DFT results

Within scalar-relativistic r2SCAN, the tantalum–gold neutral-atom pair in isolation (Au → Ta (at rest), vs. E_lab, classical scattering on the repulsive part of V(r), lowest state found) (remark: not checked against measurements) is found to have a nuclear stopping cross-section Sn(E) at E = 209 eV of 564 eV Å², a nuclear stopping cross-section Sn(E) at E = 627 eV of 1140 eV Å², a nuclear stopping cross-section Sn(E) at E = 2089 eV of 2290 eV Å² and a nuclear stopping cross-section Sn(E) at E = 6266 eV of 4060 eV Å².